When non-crystalline tantalum germanium silicon niobium oxide (Ge/(Ta+Ge+Si+Nb) = 0.3, Si/(Ta+Ge+Si+Nb) = 0.24, Nb/(Ta+Ge+Si+Nb) = 0.15) is calculated with r2SCAN+rVV10 (remark: a learned potential made the glass), the mass per unit volume is 4.605 g/cm3, the modulus of elasticity in tension is 62.6 GPa, the ⟨CN_cation⟩ is 4.69, the bond length (mean) is 1.827 Å and the energy of formation from the elements is -2.61 eV atom⁻¹. We ran r2SCAN+rVV10 on non-crystalline SiBON (30.8 at.% Si, 6.3 at.% B, 46.5 at.% O and 16.4 at.% N) (remark: a learned potential made the glass) and found that its mass per unit volume is 2.462 g/cm3, its modulus of elasticity in tension is 106 GPa, its ⟨CN_cation⟩ is 3.81, its bond length (mean) is 1.627 Å and its energy of formation from the elements is -2.32 eV atom⁻¹. When non-crystalline Te-Ge-Se-Sn (28 at.% Ge, 21 at.% Se and 6 at.% Sn, balance Te) is calculated with r2SCAN+rVV10 (remark: a learned potential made the glass), the mass per unit volume is 5.240 g/cm3, the modulus of elasticity in tension is 22.4 GPa, the ⟨CN⟩ is 2.70, the bond length (mean) is 2.633 Å and the energy of formation from the elements is -0.0506 eV atom⁻¹. We ran r2SCAN+rVV10 on non-crystalline hafnium magnesium niobium aluminum oxide (Mg/(Hf+Mg+Nb+Al) = 0.19, Nb/(Hf+Mg+Nb+Al) = 0.1, Al/(Hf+Mg+Nb+Al) = 0.07) (remark: a learned potential made the glass) and found that its mass per unit volume is 7.828 g/cm3, its modulus of elasticity in tension is 139 GPa, its ⟨CN_cation⟩ is 6.04, its bond length (mean) is 2.068 Å and its energy of formation from the elements is -3.49 eV atom⁻¹. When non-crystalline zinc aluminum oxide (Zn0.78Al0.22O1.11) is calculated with r2SCAN+rVV10 (remark: a learned potential made the glass), the mass per unit volume is 4.857 g/cm3, the modulus of elasticity in tension is 95.1 GPa, the ⟨CN_cation⟩ is 4.14, the bond length (mean) is 1.937 Å and the energy of formation from the elements is -1.96 eV atom⁻¹. When non-crystalline Zr-Si-Ti-O (cation ratio Zr:Si:Ti = 50:37:13) is calculated with r2SCAN+rVV10 (remark: a learned potential made the glass), the mass per unit volume is 3.928 g/cm3, the modulus of elasticity in tension is 99.2 GPa, the ⟨CN_cation⟩ is 5.27, the bond length (mean) is 1.957 Å and the energy of formation from the elements is -3.32 eV atom⁻¹. When non-crystalline zinc gallium oxide (Ga/(Zn+Ga) = 0.42) is calculated with r2SCAN+rVV10 (remark: a learned potential made the glass), the mass per unit volume is 5.330 g/cm3, the modulus of elasticity in tension is 91.9 GPa, the ⟨CN_cation⟩ is 4.32, the bond length (mean) is 1.943 Å and the energy of formation from the elements is -1.76 eV atom⁻¹. When a-Fe-Zr-Ni-W (19 at.% Zr, 14 at.% Ni and 8 at.% W, balance Fe) is calculated with DFT-r2SCAN (remark: a learned potential made the glass), the mass per unit volume is 8.653 g/cm3, the ⟨CN⟩ is 12.4, the bond length (mean) is 2.714 Å and the energy of formation from the elements is 0.0761 eV atom⁻¹. We ran r2SCAN+rVV10 on non-crystalline IGTO (Ga:Sn:In = 38:33:29) (remark: a learned potential made the glass) and found that its mass per unit volume is 6.216 g/cm3, its modulus of elasticity in tension is 111 GPa, its ⟨CN_cation⟩ is 5.35, its bond length (mean) is 2.033 Å and its energy of formation from the elements is -1.85 eV atom⁻¹. We ran a learned potential on non-crystalline aluminum silicon lanthanum oxide (Si/(Al+Si+La) = 0.37, La/(Al+Si+La) = 0.13) and found that its density (d) is 3.136 g/cm3, its atomic density is 73.62 atoms/nm³ and its ⟨CN_cation⟩ is 4.54. We ran r2SCAN+rVV10 on non-crystalline silicon aluminum sodium oxide (Al/(Si+Al+Na) = 0.15, Na/(Si+Al+Na) = 0.12) (remark: a learned potential made the glass) and found that its mass per unit volume is 2.242 g/cm3, its modulus of elasticity in tension is 63.8 GPa, its ⟨CN_cation⟩ is 4.16, its bond length (mean) is 1.776 Å and its energy of formation from the elements is -2.97 eV atom⁻¹. When non-crystalline gallium germanium oxide (Ga0.95Ge0.05O1.525) is calculated with r2SCAN+rVV10 (remark: a learned potential made the glass), the mass per unit volume is 5.206 g/cm3, the modulus of elasticity in tension is 115 GPa, the ⟨CN_cation⟩ is 4.62, the bond length (mean) is 1.892 Å and the energy of formation from the elements is -1.98 eV atom⁻¹. We ran r2SCAN+rVV10 on non-crystalline indium tungsten silicon oxide (In0.79W0.13Si0.08O1.735) (remark: a learned potential made the glass) and found that its mass per unit volume is 6.554 g/cm3, its modulus of elasticity in tension is 91.5 GPa, its ⟨CN_cation⟩ is 5.42, its bond length (mean) is 2.087 Å and its energy of formation from the elements is -1.97 eV atom⁻¹. When amorphous Si57Ca17Li14Ti12 oxide is calculated with r2SCAN+rVV10 (remark: a learned potential made the glass), the mass per unit volume is 2.576 g/cm3, the modulus of elasticity in tension is 66.9 GPa, the ⟨CN_cation⟩ is 4.44, the bond length (mean) is 1.884 Å and the energy of formation from the elements is -3.04 eV atom⁻¹. We ran r2SCAN+rVV10 on non-crystalline indium hafnium gallium oxide (Hf/(In+Hf+Ga) = 0.3, Ga/(In+Hf+Ga) = 0.2) (remark: a learned potential made the glass) and found that its mass per unit volume is 7.296 g/cm3, its modulus of elasticity in tension is 105 GPa, its ⟨CN_cation⟩ is 5.52, its bond length (mean) is 2.087 Å and its energy of formation from the elements is -2.45 eV atom⁻¹. When amorphous Ge31Sb14Se55 is calculated with a learned potential, the density (d) is 4.751 g/cm3, the atomic density is 34.47 atoms/nm³ and the ⟨r⟩ is 2.86. When amorphous Ga41Sn34Zn25 oxide is calculated with r2SCAN+rVV10 (remark: a learned potential made the glass), the mass per unit volume is 5.943 g/cm3, the modulus of elasticity in tension is 126 GPa, the ⟨CN_cation⟩ is 5.04, the bond length (mean) is 1.986 Å and the energy of formation from the elements is -1.83 eV atom⁻¹. We ran r2SCAN+rVV10 on non-crystalline titanium lanthanum bismuth oxide (La/(Ti+La+Bi) = 0.18, Bi/(Ti+La+Bi) = 0.11) (remark: a learned potential made the glass) and found that its mass per unit volume is 5.172 g/cm3, its modulus of elasticity in tension is 105 GPa, its ⟨CN_cation⟩ is 6.12, its bond length (mean) is 2.131 Å and its energy of formation from the elements is -3.23 eV atom⁻¹. When non-crystalline Se-Ge-Te-Si (21 at.% Ge, 21 at.% Te and 6 at.% Si, balance Se) is calculated with r2SCAN+rVV10 (remark: a learned potential made the glass), the mass per unit volume is 4.333 g/cm3, the modulus of elasticity in tension is 15.0 GPa, the ⟨CN⟩ is 2.55, the bond length (mean) is 2.436 Å and the energy of formation from the elements is -0.161 eV atom⁻¹. We ran r2SCAN+rVV10 on non-crystalline germanium tantalum oxide (Ta/(Ge+Ta) = 0.49) (remark: a learned potential made the glass) and found that its mass per unit volume is 5.777 g/cm3, its modulus of elasticity in tension is 76.8 GPa, its ⟨CN_cation⟩ is 4.89, its bond length (mean) is 1.865 Å and its energy of formation from the elements is -2.39 eV atom⁻¹. We ran r2SCAN+rVV10 on non-crystalline Se-Ge-As (35 at.% Ge and 5 at.% As, balance Se) (remark: a learned potential made the glass) and found that its mass per unit volume is 4.311 g/cm3, its modulus of elasticity in tension is 18.3 GPa, its ⟨CN⟩ is 2.73, its bond length (mean) is 2.401 Å and its energy of formation from the elements is -0.172 eV atom⁻¹. When non-crystalline SiYBAlON (19.5 at.% Si, 7.3 at.% Y, 6.9 at.% B, 4.6 at.% Al, 50.6 at.% O and 11.1 at.% N) is calculated with r2SCAN+rVV10 (remark: a learned potential made the glass), the mass per unit volume is 3.098 g/cm3, the modulus of elasticity in tension is 97.6 GPa, the ⟨CN_cation⟩ is 4.25, the bond length (mean) is 1.820 Å and the energy of formation from the elements is -2.73 eV atom⁻¹. We ran r2SCAN+rVV10 on non-crystalline tantalum gallium barium oxide (Ga/(Ta+Ga+Ba) = 0.23, Ba/(Ta+Ga+Ba) = 0.09) (remark: a learned potential made the glass) and found that its mass per unit volume is 6.853 g/cm3, its modulus of elasticity in tension is 79.8 GPa, its ⟨CN_cation⟩ is 5.62, its bond length (mean) is 2.066 Å and its energy of formation from the elements is -2.87 eV atom⁻¹. When non-crystalline silicon boron sodium oxide (B/(Si+B+Na) = 0.25, Na/(Si+B+Na) = 0.25) is calculated with r2SCAN+rVV10 (remark: a learned potential made the glass), the mass per unit volume is 2.204 g/cm3, the modulus of elasticity in tension is 44.8 GPa, the ⟨CN_cation⟩ is 4.05, the bond length (mean) is 1.831 Å and the energy of formation from the elements is -2.73 eV atom⁻¹.